Computed values

When Y2CrMnO6 (space group P21/c) is calculated with vdW-DF2 (remark: not the ground state), the largest on-site spin moment is 3.538 Bohr magnetons.